First-principles data

Compound, Space group, Theory, Remark, Formation energy referenced to the C2 phases of BaCaN4 and BaMgN4 [meV/atom]
Ba2CaMgN8, C2, TPSS, doubtful: it includes the strain energy of another functional's geometry, 29.67